Computed values

At the rVV10 level, orthorhombic ZrHf₂N (Immm) (fixed Hf₂TiN cell) shows a density of states within about 0.2 eV of the Fermi level of 0.650 states/eV per atom and a mean Fermi velocity of 3.663 10⁵ m/s.
According to r²SCAN, orthorhombic Al₂In₂NSb₃ (Pmm2) has a density of states within about 0.2 eV of the Fermi level of 0.124 states/eV per atom.